Calculated properties

## near-interface Si dangling-bond defect backed by one N and two C at nitrided SiO$_2$ on 4H-SiC(11-20), 0.6 Å into the 4H-SiC from interface 1, total charge 0, reaction: Si-H + NH3 → Si-NH2 + H2
r2SCAN+rVV10 + transition-state theory with a kT/h prefactor results
remark: one path at one site in one model; the bonds that change differ from those named; not checked against measurements
log10 of the ZPE-corrected forward rate constant in s⁻¹ at 125 °C: 2.0
log10 of the ZPE-corrected forward rate constant in s⁻¹ at 400 °C: 6.7
decadic logarithm of the ZPVE-corrected rate constant of the reverse reaction in s⁻¹ at 125 °C: -8.9
decadic logarithm of the ZPVE-corrected rate constant of the reverse reaction in s⁻¹ at 400 °C: 0.2